Computed values

Ni2Hf3Si2O4 (No. 139)
functional: DFT-r2SCAN
enthalpy of formation: -2.2 eV per atom

InNbO3 (P-1)
functional: DFT-r2SCAN
enthalpy of formation: -2.3 eV per atom

Gd5Si3B (P63/mcm)
functional: DFT-r2SCAN
enthalpy of formation: -0.5 eV per atom

Sc2Ge5 (No. 63)
functional: DFT-r2SCAN
enthalpy of formation: -0.4 eV per atom

SbSiTe4 (P-1)
functional: r2SCAN+rVV10
enthalpy of formation: -0.1 eV per atom

BeGe2P2 (No. 1)
functional: r2SCAN+rVV10
enthalpy of formation: -0.2 eV per atom

SnWO3 (No. 147), NSP calculation
functional: r2SCAN+rVV10
enthalpy of formation: -1.7 eV per atom

CuC (No. 164)
functional: r2SCAN+rVV10
enthalpy of formation: 0.1 eV per atom

BaAl2Si2 (No. 63)
functional: DFT-r2SCAN
enthalpy of formation: -0.3 eV per atom

Zn3CoTe5 (No. 194)
functional: r2SCAN+rVV10
enthalpy of formation: -0.2 eV per atom

Cu2Mo2Te5 (No. 11)
functional: r2SCAN+rVV10
enthalpy of formation: -0.1 eV per atom

Na2MnNb2O5 (No. 160)
functional: r2SCAN+U
enthalpy of formation: -2.4 eV per atom

CuZrSbO5 (R3m)
functional: r2SCAN+rVV10
enthalpy of formation: -1.9 eV per atom

ordered Mg0.25Zn0.75S (No. 166)
functional: DFT-r2SCAN
enthalpy of formation: -0.9 eV per atom

Li3Nb2O6 (No. 155)
functional: DFT-r2SCAN
enthalpy of formation: -2.6 eV per atom

MoSe3 (No. 1)
functional: r2SCAN+rVV10
enthalpy of formation: -0.6 eV per atom

Hf2TiO5 (No. 12)
functional: r2SCAN+U
enthalpy of formation: -3.5 eV per atom

Ta6Co6Si (No. 8)
functional: DFT-r2SCAN
enthalpy of formation: -0.2 eV per atom

Ru2AgP3 (No. 6)
functional: r2SCAN+rVV10
enthalpy of formation: -0.5 eV per atom

CrNb2Se4 (No. 12)
functional: r2SCAN+rVV10
enthalpy of formation: -1.0 eV per atom

BiRuTaO7 (No. 62)
functional: r2SCAN+rVV10
enthalpy of formation: -1.8 eV per atom

Cs5KAsI3 (No. 12)
functional: DFT-r2SCAN
enthalpy of formation: -1.2 eV per atom

Y2Ti2Si3 (No. 14)
functional: DFT-r2SCAN
enthalpy of formation: -0.8 eV per atom

Y2CrC2 (No. 62)
functional: DFT-r2SCAN
enthalpy of formation: -0.4 eV per atom

NbO(PO4) (C2/m)
functional: DFT-r2SCAN
enthalpy of formation: -2.7 eV per atom

MgBeB4C4 (No. 8)
functional: r2SCAN+rVV10
enthalpy of formation: -0.2 eV per atom

MgCd2FeSn2O8 (No. 5)
functional: r2SCAN+U
enthalpy of formation: -1.9 eV per atom

BeTe2O3F4 (No. 31)
functional: HSE06+D3
enthalpy of formation: -2.0 eV per atom

HfRu5Cu2 (No. 143), NSP calculation
functional: DFT-r2SCAN
enthalpy of formation: -0.1 eV per atom

GaAs
functional: r2SCANh
enthalpy of formation: -0.5 eV per atom
experiment: formation enthalpy -71 kJ/mol, or -0.368 eV/atom (298 K)

CsNi3Ag5 (No. 129)
functional: DFT-r2SCAN
enthalpy of formation: 0.2 eV per atom

SrAg5Bi3 (P3)
functional: DFT-r2SCAN
enthalpy of formation: -0.2 eV per atom